Calculated properties

| Crystal | Space group | System | Theory | Remark | Result |
|---|---|---|---|---|---|
| SeS | P1 | under biaxial strain of +3% in the (001) plane, other dimensions fixed | r²SCAN+D3(BJ) | doubtful: it relaxed to a cell whose proportions differ from the given one's by over 8% | hole mass (harmonic mean over directions) 0.681 m_e; energy relative to the unstrained cell 2.526 meV/atom; mean in-plane stress, positive in tension 0.570 GPa |
| Cl3F | Cmc21 | - | r²SCAN+D3(BJ) | - | hole mass (harmonic mean over directions) 3.210 m_e |
| Se2S | P1 | -3.6% biaxial strain in the (001) plane | TASK | - | hole mass (harmonic mean over directions) 1.424 m_e |
| C10H9BrClNO2 | P21 | - | HSE06+D3 | doubtful | hole mass (harmonic mean over directions) 4.817 m_e |